substitutional carbon (C_O) with additional fluorine near the a-Al2O3/a-InGaZnO4 heterointerface (2.8 Å into the amorphous InGaZnO4 from interface 1) was studied in HSE (remark: one site in one model; includes a wider rearrangement of the stack; an unsure charge correction; this method missed its lab check), where its thermodynamic charge-state transition energy (+4/+3) measured from the valence band top of amorphous InGaZnO4 equals 1.19 eV.
Within r²SCAN, missing O atom near the interface of amorphous SiO2 with amorphous InGaZnO4, atomistic model 2 (1.3 Å into the amorphous InGaZnO4 from interface 2) (remark: one site in one model; one charge is only metastable; the glass itself may hold the carrier; a lower structure may be missing; the same calculation in HSE06 missed its lab check) is found to have a thermodynamic charge-state transition energy (+2/0) measured from the valence band top of amorphous InGaZnO4 of 1.82 eV.